{"compound": "Sc3Al3N2O6", "space_group": "C2/m", "system": "neutral N vacancy, 28-atom cell, from the pure elements", "method": "AM05", "remark": "doubtful: it includes the strain energy of another functional's geometry", "formation energy [eV]": 4.25}
{"compound": "tetragonal Ti2NbZn (1 0 0)", "space_group": "#139", "system": "5.9 Å film", "method": "DFT-HSE06", "density of states within about 0.2 eV of the Fermi energy [states/eV per atom]": 0.666}
{"compound": "tetragonal CeZn2Al2", "space_group": "#139", "method": "TASK", "density of states within about 0.2 eV of the Fermi energy [states/eV per atom]": 1.226, "spin polarization near the Fermi level [%]": 78.79, "largest local spin magnetic moment μ_spin [μ_B]": 0.769}
{"compound": "CaCuAs", "space_group": "I41md", "system": "neutral As-on-Cu antisite, 30-atom cell", "method": "DFT-r2SCAN", "mean radial displacement of the defect's first coordination shell (positive outward) [Å]": 0.230, "maximum host-atom displacement [Å]": 0.275}
{"compound": "triclinic SrPS4 (0 1 0)", "space_group": "#2", "system": "12.7 Å film", "method": "DFT-HSE06", "ionization energy [eV]": 7.12}
{"compound": "IrIn2", "space_group": "I4/mcm", "system": "(101) surface, 4.3 Å film", "method": "DFT-r2SCAN", "surface energy per unit area [J/m²]": 0.90}
{"compound": "Rh4Co4Hg4AlGa3", "space_group": "P-43m", "method": "DFT-PBEsol", "atomic volume [A^3/atom]": 14.3}
{"compound": "InGa4AsSb4", "space_group": "Cm", "system": "neutral Ga vacancy (site 1 of 4), 30-atom cell, from the pure elements", "method": "SCAN+rVV10", "remark": "doubtful: it includes the strain energy of another functional's geometry", "formation energy [eV]": 2.11}
{"compound": "trigonal Pb3Hf2TiO9", "space_group": "#156", "system": "Nb_Hf (site 1 of 2), 1 in 4", "method": "DD-r2SCANH", "calculated largest eigenvalue gap in the neighborhood of the Fermi level [eV]": 3.337, "calculated gap between the highest occupied and lowest unoccupied levels [eV]": 0.000, "total spin magnetic moment of the cell [μ_B]": 1, "largest local spin magnetic moment μ_spin [μ_B]": 0.440}
{"compound": "monoclinic CuHgCo2S4", "space_group": "#10", "method": "DFT-HSE06", "density of states within about 0.4 eV of the Fermi energy [states/eV per atom]": 0.326}
{"compound": "B20 RuGe", "space_group": "P213", "system": "Se substituting for Ru, 1 in 16", "method": "r2SCAN0", "remark": "doubtful: the step to a band edge, which was taken from another method's bands, may not hold here", "calculated gap between the highest occupied and lowest unoccupied levels [eV]": 0.000}
{"compound": "tetragonal HfNi2Si2", "space_group": "#139", "system": "La_Hf, 1 in 5", "method": "DFT-r2SCAN", "a [Å]": 3.809, "c lattice constant [Å]": 9.567, "mean dopant–neighbour distance over the 16 closest atoms [Å]": 3.030, "ΔV/V (per-atom volumes) [%]": 4.045}